Ce-doped {Ca8Lu2Y2}[Hf8](Al12)O48 / VASP (LDA) / lattice constant of the host: 12.271 Å / emission energy: 2.760 eV / vibrational width at 300 K: 236 meV